First-principles data

r²SCAN run on Pb4Se2STe (Cmmm) (remark: doubtful) finished: hole effective mass m_h* harmonically averaged over directions = 0.134 m_0
PBEsol+D3 run on ordered Rb1.5K0.5S (P-4m2, tetragonal) finished: hole effective mass m_h* harmonically averaged over directions = 2.381 m_0
PBEsol run on ScSi2TaO8 (I-4, tetragonal) finished: hole effective mass m_h* harmonically averaged over directions = 1.431 m_0, G_VRH = 109.1 GPa, E_VRH = 284.6 GPa, elastic stiffness coefficient c11 = 467.7 GPa, elastic stiffness coefficient c12 = 192.5 GPa
rev-vdW-DF2 run on NaYIn2Cl6 (R3) (remark: doubtful) finished: hole effective mass m_h* harmonically averaged over directions = 1.763 m_0
TM run on MgTiF6 (Fm-3m, cubic) (remark: doubtful) finished: hole effective mass m_h* harmonically averaged over directions = 3.038 m_0
OFR2 run on Li2CdI4 (Cmmm) (remark: doubtful) finished: hole effective mass m_h* harmonically averaged over directions = 1.027 m_0
PBEsol run on KGaGeSe2S2 (C2, monoclinic) finished: hole effective mass m_h* harmonically averaged over directions = 1.587 m_0, G_VRH = 11.25 GPa, E_VRH = 28.44 GPa, largest normal-mode wavenumber at the simulation cell's Brillouin-zone center = 374.0 cm^-1, ΔE_mix vs. I-4 KGaGeS4 and I-4 KGaGeSe4 = 2.572 meV atom⁻¹, ν (Hill average) = 0.264
rVV10 run on MgGe3O4 (I4mm, tetragonal) (remark: doubtful) finished: hole effective mass m_h* harmonically averaged over directions = 2.085 m_0
PBEsol run on Lu2PdZnO6 (R-3) finished: hole effective mass m_h* harmonically averaged over directions = 1.589 m_0, G_VRH = 46.41 GPa, E_VRH = 123.9 GPa, elastic stiffness coefficient c11 = 255.1 GPa, elastic stiffness coefficient c12 = 142.7 GPa, elastic stiffness coefficient c13 = 80.90 GPa
LDA run on MgCd3SeSTe2 (Pm, monoclinic) finished: hole effective mass m_h* harmonically averaged over directions = 0.202 m_0, ΔE_mix vs. Amm2 MgCd3Se2Te2 and Amm2 MgCd3S2Te2 = 1.707 meV atom⁻¹
r²SCAN run on Li4AgAu3Te4 (C2/m, monoclinic) (remark: doubtful: it relaxed to a cell whose proportions differ from the given one's by over 8%) finished: hole effective mass m_h* harmonically averaged over directions = 0.538 m_0
SCAN run on CsY2TlTe4 (P-6m2, hexagonal) finished: hole effective mass m_h* harmonically averaged over directions = 0.707 m_0
r²SCAN+D3(BJ) run on K4ZnBiSb (R3m) (remark: doubtful) finished: hole effective mass m_h* harmonically averaged over directions = 1.594 m_0
r²SCAN run on Cd2Zn2SeTe3 (Pmm2, orthorhombic) finished: hole effective mass m_h* harmonically averaged over directions = 0.229 m_0
r²SCAN+D3(BJ) run on Mg4BrClI6 (Cm, monoclinic) finished: hole effective mass m_h* harmonically averaged over directions = 0.689 m_0, largest normal-mode wavenumber at the simulation cell's Brillouin-zone center = 278.7 cm^-1, ΔE_mix vs. Pm Mg2BrI3 and Pm Mg2ClI3 = 0.015 meV atom⁻¹
r²SCAN run on NaLi5TePo2 (Imm2, orthorhombic) finished: hole effective mass m_h* harmonically averaged over directions = 0.464 m_0, largest normal-mode wavenumber at the simulation cell's Brillouin-zone center = 331.1 cm^-1, ΔE_mix vs. Immm Na6TePo2 and Immm Li6TePo2 = 18.46 meV atom⁻¹